DFT results

formula; symmetry; functional; result
BiRhS; P2₁3; r2SCAN; "average self-force constant of Bi 183 N/m; average self-force constant of Rh 196 N/m; average self-force constant of S 145 N/m"
As₂Ca₄S; I4̄2d; r2SCAN; "average self-force constant of Ca 76 N/m; average self-force constant of As 99 N/m; average self-force constant of S 63 N/m"
CoGaNiO₄; P4₁22; r2SCAN+U; "average self-force constant of Ni 250 N/m; average self-force constant of Co 481 N/m; average self-force constant of Ga 320 N/m; average self-force constant of O 257 N/m"
BFS; P2₁/m; r2SCAN+rVV10; "average self-force constant of B 369 N/m; average self-force constant of S 232 N/m; average self-force constant of F 246 N/m"
CuS2O7; P-1; r2SCAN; "average self-force constant of Cu 188 N/m; average self-force constant of S 1222 N/m; average self-force constant of O 389 N/m"
H₆MgO₁₆S₄; P2₁/c; r2SCAN+rVV10; "average self-force constant of Mg 157 N/m; average self-force constant of H 198 N/m; average self-force constant of S 1306 N/m; average self-force constant of O 437 N/m"
Ga₄MgMnSe₈; C2; r2SCAN+rVV10; "average self-force constant of Mg 100 N/m; average self-force constant of Mn 103 N/m; average self-force constant of Ga 159 N/m; average self-force constant of Se 130 N/m"
MnZrF6; R-3; r2SCAN+U; "average self-force constant of Mn 165 N/m; average self-force constant of Zr 477 N/m; average self-force constant of F 115 N/m"